formula; symmetry; case; functional; remark; result
free-standing (1̄11) slab of monoclinic (P21/c) Hf₀.₅Zr₀.₅O₂ with 10 cation layers; -; Hf and Zr ordered on alternating planes, unpassivated; r²SCAN+rVV10; not checked against measurements; "effective coordination number in cation layer 1 (counted from the face with the higher vacuum level) 5.8; effective coordination number in cation layer 2 (counted from the face with the higher vacuum level) 6.8; effective coordination number in cation layer 3 (counted from the face with the higher vacuum level) 6.7; effective coordination number in cation layer 4 (counted from the face with the higher vacuum level) 6.7; effective coordination number in cation layer 5 (counted from the face with the higher vacuum level) 6.7; effective coordination number in cation layer 6 (counted from the face with the higher vacuum level) 6.7"
hydrogen loss from adsorbed CH₃CH₂CH₂ (CH₃CH₂CH₂* → CH₃CH₂CH* + H*) on the Si/Ti-terminated C54-TiSi₂(131) slab with bulk axes a < b < c; -; -; optB88-vdW//rev-vdW-DF2; the same calculation in rev-vdW-DF2 missed its lab check; activation barrier from the adsorbed reactant 0.78 eV
bare TiO₂ anatase (101) surface; -; "Cl atom (in Cl2Hf; bonded to Hf, and to Ti of the surface) of the adsorbed product of the step HfCl3* → HfCl2* + Cl* (earlier: HfCl4 dissociates at its bond to Cl), surface coverage 0.86 nm⁻²"; r²SCAN on r²SCAN+rVV10 geometries; the product may have lower forms; "Bader charge of Cl (ground state) -0.63 e; Bader charge of Cl (with the core hole, counting its charge) 0.06 e; adsorbate's gain of Bader electrons with the core hole (which overstates the charge transfer) 0.28"
reaction Ni(Cp)* + O* → Ni* + cyclo[CH(O)CHCHCHCH]* on Ni(111); -; -; harmonic transition-state theory on RPBE//rev-vdW-DF2; "the path may rise further; only an estimate, as no saddle converged"; "log10 of the forward rate constant in s⁻¹ (200 °C, per site at unit coverages) -12.1; log10 of the forward rate constant in s⁻¹ (300 °C, per site at unit coverages) -8.1; log10 of the forward rate constant in s⁻¹ (400 °C, per site at unit coverages) -5.2; log10 of the backward rate constant in s⁻¹ (300 °C, per site at unit coverages) 9.2"
Ru; No. 225; (111) ESF; RPBE on r²SCAN geometries; not checked against measurements; fault energy -378 mJ/m²
two-atom system of uncharged Nb and Ta in free space; -; lowest state found, head-on (180° c.m. scattering), c.m. energies; scalar-relativistic ωB97M-V; not checked against measurements; "distance of closest approach (at 300 eV) 0.932 Å; distance of closest approach (at 1000 eV) 0.702 Å; distance of closest approach (at 3000 eV) 0.519 Å"
monoclinic HfO₂; No. 14; substitutional carbon on the oxygen site paired with substitutional yttrium on the hafnium site (CO–YHf), charge +3, at a 3-fold site of O, C1 symmetry, local vibrational mode: the highest of 2, mainly a stretch of O-C; RPBE at r²SCAN's lattice; its lab check passed, but had no case like this; harmonic wavenumber 1336 cm-1
gaseous CF3CHFCHF2; -; name: 1,1,1,2,3,3-hexafluoropropane; ωB97X-D3(BJ); -; zero-point energy 1.602 eV